1. Cu4NiZr (F-43m): DFT (r2SCAN) second-order elastic constant C11 256 GPa, second-order elastic constant C12 120 GPa, second-order elastic constant C44 62.2 GPa
2. YTb2Li3Se6 (C2/m): DFT (r2SCAN) conduction-band density-of-states effective mass 1.2 m_0, electron effective density of states (Nc) at 300 K 3.1e+19 cm^-3, energy separation between the two lowest conduction bands 0.55 eV, hole effective mass mp* 0.77 m_0, density of states effective mass of holes 2.1 m_0, 300 K effective density of valence-band states NV 7.5e+19 cm^-3
3. Ra2OAtF (C2/m): r²SCAN+rVV10 shifted to the HSE06 gap long-wavelength index of refraction 1.90, high-frequency dielectric constant 3.62, real refractive index (589 nm) 1.95, optical birefringence (λ → ∞) 0.034, Δn(589 nm) 0.042, Abbe number (νd) 25
4. K3MgIn3Cl8 (R-3m): r²SCAN+rVV10 conduction-band effective mass 1.80 m_0